First-principles data

[r²SCAN+D4] (C3H3N3)2(I2) in P-1: V/N = 14.9 Å3/atom